Q: What does r2SCAN give for Rb2NaAlO3 [C2/m]?
A: The avg. Bader charge (Rb) is 0.81 e, the avg. Bader charge (Na) is 0.87 e, the avg. Bader charge (Al) is 2.52 e and the avg. Bader charge (O) is -1.67 e.

Q: What does r2SCAN give for Au5Zn [Cmmm] (remark: metallic, and in good metals electrons carry most of the heat)?
A: The ratio of bulk to shear moduli (K/G) is 7.75, the speed of sound (longitudinal) is 3.17 km s⁻¹, the speed of sound (transverse waves) is 1.05 km s⁻¹, the average sound velocity is 1.20 km s⁻¹, the TD is 139 K and the κph,min is 0.44 W/m·K.

Q: What does r2SCAN give for LaAuZn2Ge [Imm2]?
A: The imaginary part of the interband dielectric function at 0.5 eV is 19, the imaginary part of the interband dielectric function at 0.75 eV is 21, the imaginary part of the interband dielectric function at 1 eV is 22, the imaginary part of the interband dielectric function at 1.25 eV is 25, the imaginary part of the interband dielectric function at 1.5 eV is 24 and the imaginary part of the interband dielectric function at 2 eV is 17.

Task: estimate the r2SCAN with spin–orbit coupling result for KLiAgPS4 [I-4].
Answer: energy separation of the spin-split valence bands 0.00 meV, valence-band spin-splitting coefficient α 0.05 eV Å and CB spin splitting 0.00 meV

Q: What does r2SCAN give for LaFeNi2 [P63/mmc]?
A: The electronic density of states at the Fermi level N(EF) is 0.73 per eV per atom.

Q: What does r2SCAN+rVV10 shifted to the HSE06 gap give for Pb4TeSe3 [Cmmm]?
A: The na(589 nm) is 6.02, the index of refraction along b at a wavelength of 589 nm is 6.03 and the index of refraction along c at a wavelength of 589 nm is 6.07.

Task: estimate the r2SCAN result for Ti2FeCoPt2Al2 [P-4m2].
Answer: net spin moment 0.03 μ_B/atom

Q: What does r2SCAN give for Ti2Ni9Al [P4/mmm]?
A: The spontaneous magnetization is 0.043 T and the electron spin polarisation at εF is -70 %.

Task: estimate the r2SCAN result for AuSn [Fm-3m].
Answer: computed Eg (with SOC) 0.00 eV
Measurements on AuSn (B8_1, P63/mmc) find a band gap of 0 eV (a metal, no gap).

Q: What does r2SCAN give for ZrPt9Ga2 [P4/mmm]?
A: The mean atomic volume is 15.4 A^3/atom.

Task: estimate the r2SCAN result for HfTiZn6 [P4/mmm].
Answer: enthalpy of formation -0.22 eV per atom

Task: estimate the r2SCAN+rVV10 result for the 121Sb Mössbauer effect in La6SbP3S2 [C2/m].
Answer: δIS (Sb, rel. to InSb) 0.93 mm/s, Mössbauer quadrupole coupling of antimony -0.70 mm/s, Sb-site Vzz 1.60 ×10²¹ V/m² and electric field gradient asymmetry η at the antimony nucleus 0.95